crystal	symmetry	case	method	remark	substitutional energy [eV]
rhombohedral ordered Ge₀.₇₅Si₀.₂₅	R-3	As atom occupying a Si lattice site, 1 in 16	DFT-PBEsol	-	0.04
trigonal ordered In₀.₂₅Ga₀.₅Al₀.₂₅Se	P3m1	Pb atom occupying an Al lattice site (next to 1 In and 3 Se), 1 in 6	rVV10	-	1.47
tetragonal RuAl₂	I4/mmm	Ag atom occupying a Ru lattice site, 1 in 16	DFT-HSE06	doubtful: it includes the strain energy of another functional's geometry	3.63
L10 NiCu	P4/mmm	Co substituting for Ni, 1 in 16	SevenNet-l3i5 (machine-learned potential)	-	0.13
tetragonal Sr₂SnO₄	P4₂/ncm	Pb atom occupying a Sr lattice site, 1 in 8	MACE-MPA-0 (machine-learned potential)	-	3.78
Al2BP2As	I-4m2	Sb substituting for P, 1 in 18	DFT-PBEsol	-	1.18
Sr5Mg4Zn	P4/mmm	Ga substituting for Zn, 1 in 4	DFT-HSE06	doubtful: it includes the strain energy of another functional's geometry	-0.55
monoclinic In₂TiF₆	C2/m	O atom occupying a F lattice site (site 1 of 2), 1 in 18	vdW-DF-C09	doubtful: it includes the strain energy of another functional's geometry	1.69